- (11$\bar{2}$0)-oriented ordered In$_{0.5}$Ga$_{0.5}$N surface (P3m1, No. 156), 6.7 Å thick: DFT (PBEsol) surface energy 1.38 J/m²
- (100)-oriented CeZnSbO surface (P4/nmm, No. 129), 6.1 Å thick: DFT (PBEsol) spin polarisation near the Fermi level 84.31 %, largest spin moment on one atom 0.796 μB